[r2SCAN+rVV10] Ag₅Cu in #164, Li_Cu center, substitution level 1/4: substitutional energy = -0.62 eV
[PET-MAD-S 1.6 (machine-learned potential)] Hf₂AlC MAX phase(10-10) surface, 5.6-Å-thick slab: γ_surf = 2.48 J/m^2